When CoPd2NiSi4 (Pm) is calculated with optB88-vdW (remark: doubtful: it includes the strain energy of another functional's geometry), the ΔHf is -0.40 eV per atom.
We ran BLYP on Pt7In (Fm-3m) and found that its bulk modulus B is 186 GPa.
When Zn5MnPt6 (Immm) is calculated with DFT (PBEsol) (remark: not the ground state), the bulk modulus B is 203 GPa.
We ran DFT (r2SCAN) on Al6 Ba1 Mn1 (P4/mmm, tetragonal) and found that its elastic stiffness c13 is 47.47 GPa, its elastic stiffness c33 is 112.3 GPa, its elastic stiffness c44 is 17.03 GPa, its maximum site-projected spin moment is 3.356 μ_B, its orbital magnetic moment of the most magnetic element is 0.016 μ_B and its Poisson's ratio (Voigt–Reuss–Hill average) is 0.329.
We ran TM on Mn1 Se1 (P6₃/mmc, hexagonal) (remark: not the ground state) and found that its net magnetization is 2.19 μ_B/atom.
We ran TM on Si1 Sn1 Ta3 (Cmmm, orthorhombic) (remark: doubtful: the cell isn't fully relaxed) and found that its mean atomic volume is 17.4 Å3/atom.
When Al2 As6 Ga1 In3 (Cm, monoclinic) (+2.4% equibiaxial strain in (001), other strain components zero) is calculated with DFT (r2SCAN), the strong-absorption edge at α = 10 × 10⁴ cm⁻¹ is 1.922 eV, the optical reflectivity at a wavelength of 589 nm is 37.88 %, the index of refraction at 589 nm is 4.056, the optical extinction coefficient at a wavelength of 589 nm is 0.745, the index of refraction at 193 nm is 1.135 and the optical extinction coefficient at a wavelength of 193 nm is 2.504.
When Ni2 Ru1 Sc4 Zn1 (R-3m, rhombohedral) is calculated with hybrid DFT (HSE06), the mean atomic volume is 16.6 Å3/atom.